Task: estimate the DFT-r2SCAN result for a Pb dopant on a Ga site in gallium aluminum oxide (GaAlO<sub>3</sub>) (space group R32) (1 in 8).
Answer: net magnetic moment of the simulation cell (spin only) 1 μ_B and largest single-site spin moment (m<sub>max</sub>) 0.242 μ_B

Q: What does optB88-vdW give for a Hf dopant on a Nb site in Ti-Nb-Co compound TiNbCo<sub>4</sub> (space group F-43m) (1 in 4) (remark: doubtful)?
A: The net magnetic moment of the simulation cell (spin only) is 0.046 μ_B and the largest single-site spin moment (m<sub>max</sub>) is 0.004 μ_B.

Q: What does DFT-PBEsol give for Re substituting for Mo (site 1 of 2) in WMo3S8 (space group P-6m2) (11.1% Re) (remark: doubtful)?
A: The net magnetic moment of the simulation cell (spin only) is 0.383 μ_B and the largest single-site spin moment (m<sub>max</sub>) is 0.157 μ_B.

Task: estimate the DFT-PBEsol result for a neutral Ca-on-Sb antisite in CaMn2Sb2 (space group P-3m1) (under -2.4% of biaxial strain in the (0001) plane (on the ordered crystal's own axes), 30-atom cell).
Answer: net magnetic moment of the simulation cell (spin only) 0.236 μ_B and largest single-site spin moment (m<sub>max</sub>) 3.650 μ_B

Task: estimate the PBE+D3(BJ) result for the H_i× defect in Cs2NaAlCl6 (space group Fm-3m, cubic) (30-atom supercell).
Answer: net magnetic moment of the simulation cell (spin only) 1 μ_B and largest single-site spin moment (m<sub>max</sub>) 0.337 μ_B

Task: estimate the DFT-PBEsol result for a neutral Cd interstitial in inverse spinel Cd2SnO4 (space group Imma) (28-atom cell) (remark: doubtful).
Answer: net magnetic moment of the simulation cell (spin only) 0.227 μ_B and largest single-site spin moment (m<sub>max</sub>) 0.036 μ_B

Q: What does PW91 give for a neutral missing P atom in pyrite-type platinum diphosphide (24-atom cell) (remark: doubtful)?
A: The net magnetic moment of the simulation cell (spin only) is 0.070 μ_B and the largest single-site spin moment (m<sub>max</sub>) is 0.012 μ_B.

Task: estimate the DFT-PBEsol result for a B dopant on a Si site in Hf<sub>2</sub>O<sub>8</sub>SiSn (space group I-4m2) (1 in 4).
Answer: net magnetic moment of the simulation cell (spin only) 0.999 μ_B and largest single-site spin moment (m<sub>max</sub>) 0.105 μ_B